Computed values

anatase TiO₂ co-doped with 1 Mg and 2 Sb on Ti sites per 16 formula units, most stable of the configurations tested, unstressed by r2SCAN+rVV10 (remark: this method missed its lab check; the rutile cell can't hold a distortion that may lower it; these methods wrongly put other TiO2 phases below rutile) => total energy referenced to the rutile polymorph 52.2 meV per formula unit
bismuth- and fluorine-doped TiO₂ anatase (1 Bi in place of titanium and 1 F in place of oxygen in 16 formula units), most stable of the configurations tested, unstressed by r2SCAN+rVV10 (remark: this method missed its lab check; the rutile cell can't hold a distortion that may lower it; these methods wrongly put other TiO2 phases below rutile) => total energy referenced to the rutile polymorph -2.2 meV per formula unit
(Al, Mo) co-doped TiO₂ in the α-PbO₂ structure (2 Al and 1 Mo on Ti sites per 16 f.u.), most stable of the configurations tested, unstressed by LDA (remark: the same calculation in r2SCAN+rVV10 missed its lab check; these methods wrongly put other TiO2 phases below rutile; the α-PbO2-type cell's phonons weren't tested) => total energy referenced to the rutile polymorph -14.4 meV per formula unit
(Be, Sb) co-doped TiO₂ in the α-PbO₂ structure (1 Be and 2 Sb on Ti sites per 16 f.u.), most stable of the configurations tested, unstressed by LDA (remark: the same calculation in r2SCAN+rVV10 missed its lab check; the rutile cell is partly reconstructed; the rutile cell can't hold a distortion that may lower it; the α-PbO2-type cell is partly reconstructed; these methods wrongly put other TiO2 phases below rutile; the α-PbO2-type cell's phonons weren't tested) => total energy referenced to the rutile polymorph -8.2 meV per formula unit